Simulation summary

* C<sub>30</sub>H<sub>32</sub>N<sub>2</sub>O<sub>2</sub> (space group #2): rVV10 lowest optical-branch frequency at the BZ center (negative for an imaginary mode) 48.49 cm^-1
* In5Au2SnSb (space group Imm2): PET-OMat-S (machine-learned potential) (remark: doubtful: it relaxed to a cell whose proportions differ from the given one's by over 8%) lowest optical-branch frequency at the BZ center (negative for an imaginary mode) 35.63 cm^-1
* Ti2Mo5Co (space group Pmmm): DFT (PBEsol) lowest optical-branch frequency at the BZ center (negative for an imaginary mode) 115.5 cm^-1
* Mg<sub>2</sub>SnSiN<sub>4</sub> (space group #82), -2% uniaxial strain along [001]: DFT (PBEsol) lowest optical-branch frequency at the BZ center (negative for an imaginary mode) 226.2 cm^-1, average electronic part of the relative permittivity 5.214, isotropically averaged refractive index n(λ → ∞) 2.283, optical birefringence (extraordinary minus ordinary) 0.093
* MnCo2Pb (space group Fm-3m): DFT (PBEsol) lowest optical-branch frequency at the BZ center (negative for an imaginary mode) 181.1 cm^-1
* Ca4Ag4Bi3Sb (space group I4mm): DFT (r2SCAN) lowest optical-branch frequency at the BZ center (negative for an imaginary mode) 20.62 cm^-1
* intermetallic Rb<sub>2</sub>AuBi (space group #63): DFT (r2SCAN) lowest optical-branch frequency at the BZ center (negative for an imaginary mode) 24.81 cm^-1
* calcium palladium sulfide (Ca<sub>4</sub>PdS<sub>6</sub>) (space group #167): SevenNet-l3i5+D3(BJ) (machine-learned potential) lowest optical-branch frequency at the BZ center (negative for an imaginary mode) 25.77 cm^-1
* Ti2TaNbCu2Al10 (space group I4/mmm): MACE-MPA-0 (machine-learned potential) lowest optical-branch frequency at the BZ center (negative for an imaginary mode) 64.11 cm^-1
* FePt3Co12 (space group P4/mmm): MACE-MPA-0 (machine-learned potential) lowest optical-branch frequency at the BZ center (negative for an imaginary mode) 66.24 cm^-1
* barium lanthanum bismuth oxide (Ba<sub>2</sub>LaBiO<sub>6</sub>) (space group #148): MACE-MPA-0+D3(BJ) (machine-learned potential) lowest optical-branch frequency at the BZ center (negative for an imaginary mode) 35.73 cm^-1
* Zr2ZnN (space group Cmcm): MACE-MPA-0 (machine-learned potential) lowest optical-branch frequency at the BZ center (negative for an imaginary mode) 83.89 cm^-1
* FeRhCo2 (space group P4/mmm): PET-OMat-S (machine-learned potential) lowest optical-branch frequency at the BZ center (negative for an imaginary mode) 141.9 cm^-1
* TaSSe, 2D form: DFT-LDA lowest optical-branch frequency at the BZ center (negative for an imaginary mode) 157.1 cm^-1
* Nb4Ru2NiAl9 (space group P4mm): DFT (PBEsol) lowest optical-branch frequency at the BZ center (negative for an imaginary mode) 71.91 cm^-1
* TiSSe, 2D form: GFN1-xTB (tight binding) lowest optical-branch frequency at the BZ center (negative for an imaginary mode) 135.3 cm^-1
* Co6In2SnSb (space group P-6m2): PET-OMat-S (machine-learned potential) lowest optical-branch frequency at the BZ center (negative for an imaginary mode) 34.04 cm^-1
* Cd<sub>2</sub>SnSSe<sub>2</sub> (space group #164): AM05 lowest optical-branch frequency at the BZ center (negative for an imaginary mode) 70.73 cm^-1
* intermetallic VMnIrRh (space group #47): DFT-LDA lowest optical-branch frequency at the BZ center (negative for an imaginary mode) 123.9 cm^-1
* intermetallic SrCoCuGa<sub>2</sub> (space group #123): MACE-MPA-0 (machine-learned potential) lowest optical-branch frequency at the BZ center (negative for an imaginary mode) -32.01 cm^-1
* intermetallic VAu<sub>2</sub> (space group #71): DFT (PBEsol) (remark: not the ground state) lowest optical-branch frequency at the BZ center (negative for an imaginary mode) 117.3 cm^-1
* intermetallic LaAgIn<sub>5</sub> (space group #123): DFT (PBEsol) lowest optical-branch frequency at the BZ center (negative for an imaginary mode) 57.05 cm^-1
* zirconium molybdenum silicide (Zr<sub>5</sub>MoSi<sub>4</sub>) (space group #83): PET-OMAD-S (machine-learned potential) lowest optical-branch frequency at the BZ center (negative for an imaginary mode) 109.7 cm^-1
* cubic tantalum carbide, +1.6% biaxial strain in the (001) plane: DFT (r2SCAN) lowest optical-branch frequency at the BZ center (negative for an imaginary mode) 481.1 cm^-1